Simulation summary

compound & symmetry & system & method & result & expt. \\
\hline
orthorhombic HfY₂O₅ & Pnma & - & HSE & HSE06 lattice thermal conductivity along the most conductive direction at 300 K 7.99 W/m·K & - \\
monoclinic TaAlO₄ & C2/m & - & HSE & calculated smallest valence-to-conduction band separation at the same k-point 6.08 eV & - \\
rhombohedral GaCoFe₃ & R3̄m & - & r²SCAN & net magnetic moment μ 1.84 Bohr magnetons per atom & - \\
hexagonal PbZr₂N & P6₃/mmc & - & r²SCAN & intrinsic resistivity at 300 K 20.4 μΩ-cm & - \\
alpha-Al₂O₃ & R3̄c & (112̄3)-oriented surface & r²SCAN+rVV10 & surface energy 2.40 J/m^2 & Al2O3 (R-3c): mean surface energy = 1 J/m² (from equilibrium with liquid nickel, sessile drop) \\
orthorhombic NaTaO3 & Pnma & - & PBE0 & net magnetic moment μ 0.00 Bohr magnetons per atom & - \\
orthorhombic Nb₃AgO₈ & Ibam & - & HSE & calculated smallest valence-to-conduction band separation at the same k-point 3.04 eV & - \\
chalcopyrite SnCdAs₂ & I4̄2d & - & HSE06 with spin-orbit coupling where it matters, averaged at 300 K, over all directions & average effective mass of holes with the HSE06 hybrid functional 0.35 m0 & hole mass = 0.027 m_e (density-of-states, second valence band, transport) \\